First-principles data

compound & case & method & remark & change in potential energy ΔU at t = 1.2 fs [eV] & change in potential energy ΔU at t = 7.3 fs [eV] & change in potential energy ΔU at t = 13.3 fs [eV] & change in potential energy ΔU at t = 19.4 fs [eV] & change in potential energy ΔU at t = 25.7 fs [eV] & change in potential energy ΔU at t = 33 fs [eV] \\
\hline
bare m-HfO$_2$(-111) surface & one impact of a neutral 50 eV Kr atom, target at 0 K, bombarded at normal incidence, line of incidence 0.80 Å from O (1.2 Å below the surface) and 1.59 Å from Hf (1.2 Å below), depth zero at the highest host atom, negative on the vacuum side & r2SCAN molecular dynamics & one trajectory, not a mean & -0.05 & -0.06 & 0.13 & 1.58 & 7.64 & 17.62 \\